Calculations on Hf6InSb2 (space group P-62m) with r²SCAN yield a reflectance (450 nm) of 42 %, a reflectance (550 nm) of 58 %, a reflectance (633 nm) of 57 % and a reflectance (650 nm) of 58 %.